Calculations on Si on As's site next to Zn on Ga's site in zinc-blende GaAs [F-43m] (charge -1, spin 1/2, about C3v symmetry, nucleus: As with 1 Zn at 2.43 Å and 3 Ga at 2.43 to 2.44 Å, 4.02 Å from the atom with the most spin, mean of 3 alike) with DFT-HSE06 (remark: the isotropic part lacks core polarization; in a test radical the isotropic part was over 25% off the all-electron value) yield an isotropic ⁷⁵As hyperfine coupling a of 25.3 MHz and an axial ⁷⁵As hyperfine coupling b (A∥ = a + 2b) of 13.2 MHz.